DFT results

Calculations on a PdGaO₂(112̄0) slab (R3̄m) (13.2 Å film) with PBEsol yield a density of states within about 0.2 eV of the Fermi level of 0.171 states/eV per atom.
With MS-PBEl, we obtain for zinc on the cobalt site in L21 TaCo₂Al (1 in 16) a net spin moment of the cell of 15 μB and a largest spin moment on one atom of 1.190 μB.
Calculations on Hf₂PdAu₃ (P4mm) with r²SCAN yield a lattice constant a of 3.516 Å, a lattice constant c of 8.662 Å, a density of 16.35 g/cm³, a mean distance to the nearest neighbour of 2.843 Å and a mean distance from Au to its 10 nearest neighbours of 2.886 Å.
Calculations on a β-Po(0001) slab (12.6 Å film) with LDA (remark: doubtful) yield a surface energy of 0.68 J/m².
With r²SCAN, we obtain for tin on the thallium site in NaMoTl₂F₆ (Fm3̄m) (1 in 8) (remark: doubtful: the moment doesn't fit the electron count, so bands are partly filled on this k-mesh) a net spin moment of the cell of 12.1 μB and a largest spin moment on one atom of 2.562 μB.
Calculations on a NaNpCO₅(1 0 0) slab (Pmn2₁) (4.9 Å film) with PBEsol yield a calculated band gap of 0.31 eV.
With HSE06, we obtain for a body-centered cubic V(1 1 1) slab (3.4 Å film) (remark: doubtful) a work function of 4.16 eV. Experiment gives V (Im-3m) a work function of 4.44 eV (contact potential).
With optPBE-vdW, we obtain for a Pt₄CuGa(1 0 0) slab (C2/m) (16.5 Å film) a work function of 5.75 eV.
Calculations on neutral antisite arsenic on the sulfur sublattice in La₈AsTe₄S₃ (R3̄m) (32-atom cell, from the pure elements) with SevenNet-0 (machine-learned potential) yield a formation energy of 0.94 eV.
Calculations on a MgIrP(1 0 0) slab (Pnma) (9.5 Å film) with r²SCAN yield a mean distance to the nearest neighbour of 2.407 Å, a distance between the film's outermost nuclei of 10.20 Å and a shortest distance between two atoms of 2.219 Å.
With r²SCAN, we obtain for the (100) surface of TiW3N4 (Imm2) (4.3 Å film) a surface energy of 2.81 J/m².
Calculations on NaSrBi (P6̄2m) with PBEsol+D3(BJ) yield a calculated smallest direct gap of 0.178 eV.
Calculations on Rb₂CaCl₂I₂ (I4/mmm) with PBEsol yield a hole mass (harmonic mean over directions) of 1.187 m_e, a shear modulus (Hill average) of 7.95 GPa, a Young's modulus (Hill average) of 20.58 GPa, an elastic constant C11 of 42.09 GPa and an elastic constant C12 of 9.97 GPa.
With HSE06, we obtain for Pt substituting for Ti in tetragonal SrTiO3 (I4/mcm) (1 in 8) (remark: doubtful: it includes the strain energy of another functional's geometry) a substitution energy of 8.49 eV.
Calculations on AgPSe (Pnma) with HISS+SOC (remark: doubtful) yield a calculated band gap of 0.29 eV.
Calculations on S substituting for O in Pb2OClI (C2/m) (1 in 6) with SevenNet-0 (machine-learned potential) yield a substitution energy of 1.59 eV.
Calculations on W substituting for Ta (site 2 of 2) in HfTaNbC3 (P4mm) (1 in 8) with PBEsol yield a density of states within about 0.4 eV of the Fermi level of 0.299 states/eV per atom.
With r2SCAN+D3(BJ)-ATM, we obtain for TiNb₂Mo₃ (Cmm2) a density of states within about 0.2 eV of the Fermi level of 0.954 states/eV per atom.
With HISS, we obtain for an Y₆RhZn₅(0 1 0) slab (Cmmm) (22.2 Å film) a calculated band gap of 0.00 eV.
Calculations on a (110) surface slab of LaY₄Au₅ (about 10 Å thick) with HSEsol (remark: doubtful) yield a density of states within about 0.2 eV of the Fermi level of 0.732 states/eV per atom.
With mTASK, we obtain for a MgTiO₃(0 0 1) slab (P1̄) (10.1 Å film) an ionization potential of 7.12 eV.
With r2SCAN+D3(BJ)-ATM, we obtain for a neutral missing selenium atom (site 1 of 2) in ordered ZnS₀.₇₅Se₀.₂₅ (Cm) (32-atom cell, from the pure elements) (remark: doubtful: it includes the strain energy of another functional's geometry) a formation energy of 3.98 eV.
With r²SCAN, we obtain for a KLi₂Sb(0 1 0) slab (Pmmn) (14.0 Å film) a surface energy of 0.38 J/m².
With PBEsol, we obtain for a Ga₆PAs₅(1 0 0) slab (C2) (11.9 Å film) a surface energy of 0.69 J/m².